First-principles data

SiO2 on 4H-SiC(1-100), Si atom (bonded to 3 C at 1.81 to 1.86 Å and 1 Si at 2.37 Å; bonded to the added Si; 1.3 Å into the 4H-SiC from the interface) at Si on C's site (charge +1; spin moment 1 μB; 0.3 Å into the amorphous SiO2 from the interface) in a stack; HSE06 (remark: one small model of the interface); intrinsic-atomic-orbital (IAO) charge of Si (ground state): 0.87 e
SiO2 on Si(110), Si atom (bonded to 4 Si at 2.34 to 2.36 Å; 3.8 Å from the defect's centre; 6.5 Å into the Si from the other interface) at a Si vacancy (charge -1; spin moment 1 μB; 8.6 Å into the Si from the interface) in a stack; HSE06 (remark: one small model of the interface); intrinsic-atomic-orbital (IAO) charge of Si (ground state): 0.01 e